{"formula": "reaction Cu(hfac)* + H* → Cu* + Hhfac* on Al-terminated θ-CuAl2(001)", "case": "Hhfac: hexafluoroacetylacetone (enol), hfac: hexafluoroacetylacetonate", "xc": "harmonic transition-state theory on r²SCAN+rVV10//rev-vdW-DF2", "remark": "the same calculation in rev-vdW-DF2 missed its lab check on barriers; a lower path, on which other bonds change too, may exist", "log10 of the forward rate constant in s⁻¹ (200 °C, per site at unit coverages)": -4.1, "log10 of the forward rate constant in s⁻¹ (300 °C, per site at unit coverages)": -1.1, "log10 of the forward rate constant in s⁻¹ (400 °C, per site at unit coverages)": 1.0}